{"formula": "Na2MgPaSe4", "sg": "P2/m", "xc": "r2SCAN+rVV10", "mean Bader charge (Na) [e]": 0.86, "mean Bader charge (Mg) [e]": 1.69, "mean Bader charge (Pa) [e]": 2.11, "mean Bader charge (Se) [e]": -1.38}
{"formula": "CuNpBr6", "sg": "C2, #5", "xc": "r2SCAN+U+rVV10", "mean Bader charge (Cu) [e]": 0.76, "mean Bader charge (Np) [e]": 2.12, "mean Bader charge (Br) [e]": -0.48}
{"formula": "Cs2Ni2US4", "sg": "C2/m, #12", "xc": "r2SCAN meta-GGA", "mean Bader charge (Cs) [e]": 0.78, "mean Bader charge (Ni) [e]": 0.47, "mean Bader charge (U) [e]": 2.00, "mean Bader charge (S) [e]": -1.12}
{"formula": "Cs2NbAt2Br4", "sg": "I4/mmm, #139", "xc": "r2SCAN+rVV10", "mean Bader charge (Cs) [e]": 0.84, "mean Bader charge (Nb) [e]": 1.82, "mean Bader charge (At) [e]": -0.48, "mean Bader charge (Br) [e]": -0.63}